Computed values

* BaRh<sub>12</sub>B<sub>6</sub> in R-3m, no. 166: DFT-r2SCAN distance between the nearest rhodium and boron atoms 2.21 angstrom, distance between the nearest barium and rhodium atoms 3.36 angstrom
* Co2Ni9Ga in P4/mmm: DFT-r2SCAN distance between the nearest cobalt and nickel atoms 2.46 angstrom, distance between the nearest nickel and gallium atoms 2.47 angstrom, closest Ni–Ni contact distance 2.47 angstrom
* Sr<sub>2</sub>Ni<sub>3</sub>Sn<sub>2</sub> in Pmma, no. 51: DFT-r2SCAN distance between the nearest nickel and tin atoms 2.48 angstrom, distance between the nearest strontium and nickel atoms 2.88 angstrom, distance between the nearest strontium and tin atoms 3.36 angstrom
* Mg<sub>3</sub>Fe<sub>2</sub>Ga in Fd-3m, no. 227: DFT-r2SCAN closest Fe–Fe contact distance 2.46 angstrom, distance between the nearest iron and gallium atoms 2.50 angstrom, distance between the nearest magnesium and iron atoms 2.96 angstrom
* ScHfRu<sub>2</sub> in P4/mmm, no. 123: DFT-r2SCAN distance between the nearest hafnium and ruthenium atoms 2.76 angstrom, distance between the nearest scandium and ruthenium atoms 2.80 angstrom
* Ir<sub>2</sub>ZnGe in P4/mmm, no. 123: DFT-r2SCAN distance between the nearest iridium and germanium atoms 2.60 angstrom, distance between the nearest iridium and zinc atoms 2.65 angstrom
* Sr<sub>2</sub>RhAgN in P4/mmm, no. 123: DFT-r2SCAN distance between the nearest rhodium and nitrogen atoms 1.90 angstrom, distance between the nearest strontium and nitrogen atoms 2.71 angstrom, distance between the nearest strontium and silver atoms 3.31 angstrom
* Pd<sub>3</sub>Ge<sub>4</sub> in R-3m, no. 166: DFT-r2SCAN distance between the nearest palladium and germanium atoms 2.51 angstrom
* La<sub>2</sub>MgRh<sub>4</sub>P<sub>3</sub> in P-4m2, no. 115: DFT-r2SCAN distance between the nearest rhodium and phosphorus atoms 2.34 angstrom, distance between the nearest magnesium and rhodium atoms 2.56 angstrom, distance between the nearest lanthanum and rhodium atoms 3.09 angstrom
* Cs<sub>6</sub>MgBr<sub>8</sub> in Fm-3m, no. 225: r2SCAN+rVV10 distance between the nearest magnesium and bromine atoms 2.75 angstrom, distance between the nearest cesium and bromine atoms 3.53 angstrom
* BaPd<sub>4</sub>Ga<sub>8</sub> in I4/mmm, no. 139: DFT-r2SCAN closest Ga–Ga contact distance 2.64 angstrom, distance between the nearest palladium and gallium atoms 2.65 angstrom, distance between the nearest barium and gallium atoms 3.20 angstrom
* KIrF<sub>6</sub> in R-3, no. 148: DFT-r2SCAN distance between the nearest iridium and fluorine atoms 1.89 angstrom, distance between the nearest potassium and fluorine atoms 2.84 angstrom
* hexagonal Ce<sub>2</sub>Ni<sub>7</sub>: DFT-r2SCAN closest Ni–Ni contact distance 2.44 angstrom, distance between the nearest cerium and nickel atoms 2.79 angstrom
* Co<sub>3</sub>Ti(PO<sub>4</sub>)<sub>4</sub> in Pm, no. 6: r2SCAN+U distance between the nearest phosphorus and oxygen atoms 1.49 angstrom, distance between the nearest cobalt and oxygen atoms 1.85 angstrom, distance between the nearest titanium and oxygen atoms 1.89 angstrom
* Fr<sub>2</sub>AmBr<sub>4</sub> in I4/mmm, no. 139: r2SCAN+rVV10 distance between the nearest americium and bromine atoms 2.92 angstrom, distance between the nearest francium and bromine atoms 3.60 angstrom
* Cd4AsTe2I in I-42m: r2SCAN+rVV10 distance between the nearest cadmium and arsenic atoms 2.56 angstrom, distance between the nearest cadmium and tellurium atoms 2.82 angstrom, distance between the nearest cadmium and iodine atoms 3.06 angstrom
* Zr<sub>9</sub>Mo<sub>4</sub>Pd in P6<sub>3</sub>/mmc, no. 194: DFT-r2SCAN distance between the nearest zirconium and palladium atoms 2.70 angstrom, closest Mo–Mo contact distance 2.71 angstrom, distance between the nearest zirconium and molybdenum atoms 2.89 angstrom
* Y<sub>3</sub>AgAl<sub>3</sub>Ge<sub>2</sub> in P-62m, no. 189: DFT-r2SCAN distance between the nearest silver and aluminum atoms 2.71 angstrom, distance between the nearest aluminum and germanium atoms 2.75 angstrom, distance between the nearest yttrium and silver atoms 2.92 angstrom
* CaSiF6 in R-3: DFT-r2SCAN distance between the nearest silicon and fluorine atoms 1.69 angstrom, distance between the nearest calcium and fluorine atoms 2.26 angstrom
* Cr<sub>2</sub>FeZnN in P4/mmm, no. 123: DFT-r2SCAN distance between the nearest iron and nitrogen atoms 1.87 angstrom, distance between the nearest chromium and nitrogen atoms 1.99 angstrom, distance between the nearest chromium and zinc atoms 2.73 angstrom
* Mg<sub>2</sub>Rh<sub>3</sub>Ge in Cmmm, no. 65: DFT-r2SCAN distance between the nearest rhodium and germanium atoms 2.52 angstrom, distance between the nearest magnesium and rhodium atoms 2.61 angstrom
* V<sub>6</sub>O<sub>7</sub>F<sub>5</sub> in P1, no. 1: r2SCAN+U distance between the nearest vanadium and oxygen atoms 1.84 angstrom, distance between the nearest vanadium and fluorine atoms 1.94 angstrom
* La<sub>4</sub>SnBi<sub>2</sub> in I-42d, no. 122: r2SCAN+rVV10 distance between the nearest lanthanum and tin atoms 3.23 angstrom, distance between the nearest lanthanum and bismuth atoms 3.27 angstrom
* La<sub>3</sub>Rh<sub>2</sub>IrSn<sub>3</sub> in P-62m, no. 189: DFT-r2SCAN distance between the nearest iridium and tin atoms 2.81 angstrom, distance between the nearest rhodium and tin atoms 2.90 angstrom, distance between the nearest lanthanum and rhodium atoms 3.10 angstrom
* C13H8Br2ClN3O2 in P-1: r2SCAN+rVV10 distance between the nearest carbon and chlorine atoms 1.73 angstrom, distance between the nearest carbon and bromine atoms 1.89 angstrom
* CuAuO<sub>2</sub> in P6<sub>3</sub>/mmc, no. 194: DFT-r2SCAN distance between the nearest copper and oxygen atoms 2.00 angstrom, distance between the nearest gold and oxygen atoms 2.02 angstrom
* Ca<sub>3</sub>Cr<sub>2</sub>O<sub>7</sub> in Cmc2<sub>1</sub>, no. 36: r2SCAN+U distance between the nearest chromium and oxygen atoms 1.86 angstrom, distance between the nearest calcium and oxygen atoms 2.29 angstrom
* Ba<sub>2</sub>Mn<sub>2</sub>S<sub>5</sub> in C2/m, no. 12: DFT-r2SCAN distance between the nearest manganese and sulfur atoms 2.28 angstrom, distance between the nearest barium and sulfur atoms 3.26 angstrom
* rhombohedral RuZn<sub>3</sub>Rb<sub>2</sub>F<sub>12</sub> in #166: DFT-r2SCAN distance between the nearest ruthenium and fluorine atoms 1.92 angstrom, distance between the nearest zinc and fluorine atoms 1.97 angstrom, distance between the nearest rubidium and fluorine atoms 2.92 angstrom
* Al<sub>2</sub>SnO<sub>4</sub>F<sub>2</sub> in Pnma, no. 62: DFT-r2SCAN distance between the nearest aluminum and oxygen atoms 1.85 angstrom, distance between the nearest aluminum and fluorine atoms 1.87 angstrom, distance between the nearest tin and oxygen atoms 1.92 angstrom
* FrRbI<sub>2</sub> in R-3m, no. 166: r2SCAN+rVV10 distance between the nearest rubidium and iodine atoms 3.67 angstrom, distance between the nearest francium and iodine atoms 3.89 angstrom
* Cs<sub>2</sub>WS<sub>4</sub> in P2<sub>1</sub>/m, no. 11: r2SCAN+rVV10 distance between the nearest tungsten and sulfur atoms 2.19 angstrom, distance between the nearest cesium and sulfur atoms 3.43 angstrom